{"compound": "TaN", "space_group": "#189", "system": "dissolved Ru, chemical potentials bounded by the elemental phases or spontaneous vacancy formation, competing compounds not considered", "method": "optB86b-vdW on r2SCAN geometries", "remark": "not checked against measurements; may not be converged with the cell's size; this route is in doubt", "Ta-rich equilibrium activation enthalpy of interstitial diffusion, with its most stable site as the zero of energy [eV]": 6.63, "N-rich equilibrium activation enthalpy of interstitial diffusion, with its most stable site as the zero of energy [eV]": 9.31}
{"compound": "amorphous In-Ga-Zn oxide (In:Ga:Zn = 2:1:1)", "system": "O atom (of a hydroxyl; neighbours Ga at 1.98 Å (which has 5 O), In at 2.32 Å (5 O), In at 2.34 Å (5 O); H at 0.986 Å; 0.99 Å from the defect) at interstitial H (charge +1; as a hydroxyl; nearest metals Ga at 2.4 Å, In at 2.7 Å, In at 2.8 Å, Ga at 2.9 Å and Zn at 3.0 Å), 1 eV broadening, energy scale calibrated to ZnO's measured peak", "method": "LAK with a full core hole on r2SCAN geometries", "remark": "not checked against measurements; a learned potential made the glass", "absolute height of the 1st of 3 peaks in the oxygen K-edge absorption spectrum [Mb]": 1.27, "O K-edge absorption cross section at the 2nd of 3 peaks [Mb]": 1.43, "photoabsorption cross-section σ at the 3rd of 3 O K-edge peaks [Mb]": 0.34}
{"compound": "beta-Ga2O3", "space_group": "C2/m", "system": "Hg on Ga's site, charge 0, spin 1/2, on the Ga site with 6 O at a mean 2.00 Å, about C1 symmetry, nucleus: O with 2 Ga at 1.84 to 1.95 Å and 1 Hg at 2.14 Å, 2.14 Å from the atom with the most spin", "method": "r2SCAN on HSE06 geometries", "nuclear quadrupole coupling constant of ¹⁷O [MHz]": 6.47, "N↑ − N↓ in the atom's Voronoi cell [electrons]": 0.213}
{"compound": "hexagonal La2O3", "space_group": "P-3m1", "system": "N on O's site next to interstitial H, charge -1, spin 1/2, on the O site with 6 La at a mean 2.73 Å, about C3v symmetry, nucleus: La with 7 O at 2.36 to 2.82 Å, 4.23 Å from the atom with the most spin, mean of 3 alike", "method": "DD-PBE0 on HSE06 geometries", "remark": "this charge is never the stable one", "N↑ − N↓ in the atom's Voronoi cell [electrons]": 0.044}
{"compound": "amorphous In-Ga-Zn oxide (In:Ga:Zn = 1:1:4)", "system": "Zn atom (with a share of the trapped electrons; neighbours O at 1.99, 1.99 and 2.10 Å; nearest metal In at 2.63 Å; 2.35 Å from the defect) at interstitial H (charge -1; as a hydroxyl; nearest metals Zn at 2.3 Å, Zn at 2.7 Å, Zn at 2.7 Å, Ga at 2.8 Å and In at 2.8 Å)", "method": "r2SCAN", "remark": "such values missed their lab check; a learned potential made the glass; metals trap two of the electrons, and in HSE06 such forms are almost never as stable as charge +1; includes a lasting rearrangement of the glass", "⁶⁷Zn quadrupolar coupling constant C_Q [MHz]": 18.3, "electric field gradient asymmetry parameter": 0.41}
{"compound": "fluorine substituting for oxygen in amorphous indium gallium zinc oxide (In:Ga:Zn = 3:1:2)", "system": "at an O site with original In–O bond lengths of 2.10, 2.18, 2.21 and 2.27 Å", "method": "HSE06", "remark": "a learned potential made the glass; not checked against measurements; one site in one model", "Fermi level, counted upwards from the conduction band minimum, at which the ion takes two electrons and parts into a neutral O vacancy and a distant ion (charge +1) [eV]": 0.80}
{"compound": "EtSH adsorbed on hydroxylated α-Al2O3(0001), with 5.1 terminal OH and 5.1 bridging OH per nm²", "system": "intact molecule, surface coverage 0.73 nm^-2", "method": "ωB97M-V//r2SCAN+rVV10", "remark": "not checked against measurements", "binding energy to the surface (negative if bound) [eV]": -0.63}
{"compound": "3C-SiC", "space_group": "#216", "system": "magnesium-for-silicon substitution (Mg(Si)), 3C, charge state +1, S = 3/2, approximately T_d symmetry", "method": "HSE06", "spin population summed over all C atoms [electrons]": 2.77, "spin population summed over all Mg atoms [electrons]": 0.16, "spin population summed over all Si atoms [electrons]": 0.07}
{"compound": "Ag atom inserted into amorphous Ta2O5", "system": "mean of per-cell minimum-energy sites", "method": "HSE06 on r2SCAN geometries", "remark": "not checked against measurements; a learned potential made the glass", "(+/2+) level relative to the valence band maximum [eV]": 1.02}
{"compound": "SiBr2I2/MoSi2(110) (tetragonal phase, Mo/Si-terminated)", "method": "rev-vdW-DF2", "d(Br_ads–Mo_surf), shortest [Å]": 2.67, "minimum Si(ads)-Si(surf) bond distance [Å]": 2.58, "d(I_ads–Mo_surf), shortest [Å]": 2.82, "longest bromine-silicon bond length in the adsorbate [Å]": 2.52, "internal Si-I bond length of the adsorbate [Å]": 2.74}
{"compound": "3R-MoS2", "system": "carbon-for-molybdenum substitution (C(Mo))", "method": "DD-RSH-CAM", "(2−/−) level's depth below the conduction band minimum [eV]": 0.37}
{"compound": "N2H4 adsorption on clean Ia-3 In2O3(111)", "system": "coverage 0.56 per nm², reacted: split into N2H2 (unbound) and 2 × H (on O), 2 N-H bonds opened", "method": "r2SCAN+rVV10", "remark": "electrons probably enter the slab's conduction band, so it's sensitive to the cell and method; other products may be lower", "adsorption energy with surface reaction, referenced to the gas-phase molecule (exothermic negative) [eV]": -0.86}